Simulation summary

Task: estimate the DFT-HSE06 result for ScIrSi3 (I4mm, #107) (on the lattice of YIrSi3).
Answer: computed E_gap 0.00 eV

Task: estimate the MGGAC result for Mg2ZnO3 (Immm, #71).
Answer: computed E_gap 3.93 eV

Task: estimate the AM05 result for Ti2PdCu (P4/mmm, #123).
Answer: computed E_gap 0.00 eV

Q: What does DFT-PBEsol give for Ga3NP2 (I-4m2, #119)?
A: The computed E_gap is 0.22 eV.

Task: estimate the r2SCAN0 result for ordered Mg0.5Zn0.5O (P3m1, #156) (+1% biaxial strain in the (0001) plane).
Answer: computed E_gap 4.35 eV
In the lab, Mg0.5Zn0.5O (alloy) shows a band gap of 4.5 eV (film).

Q: What does HISS give for In3Al2P2Bi3 (R3m)?
A: The computed E_gap is 0.00 eV.

Task: estimate the GW (G₀W₀@HSE06) result for SrMg3SnN4 (Cm, #8) (+1.5% biaxial strain in the (001) plane).
Answer: computed E_gap 2.48 eV

Q: What does r2SCAN-L give for CuCdAlS3 (Cm, #8) (+2% biaxial strain in the (001) plane)?
A: The computed E_gap is 0.82 eV.

Q: What does HSE12 give for AgTeO (P1) (-1% biaxial strain in the (001) plane)?
A: The computed E_gap is 1.47 eV.

Task: estimate the DFT-HSE06 result for ZrCu2Sn (Fm-3m, #225).
Answer: computed E_gap 0.00 eV

Q: What does DFT-HSE06 give for Mg2ZnS3 (P-3m1, #164)?
A: The computed E_gap is 2.66 eV.

Q: What does DFT-HSE06 give for hafnium oxide (Pbca, #61)?
A: The computed E_gap is 5.97 eV.
As measured, HfO2 (phase not stated) has a band gap of 5.8 eV (approximate).